First-principles data

Within rev-vdW-DF2, a sheet of ZrSe3 in P21/m (2 layers) is found to have an ionization potential of 5.4 eV.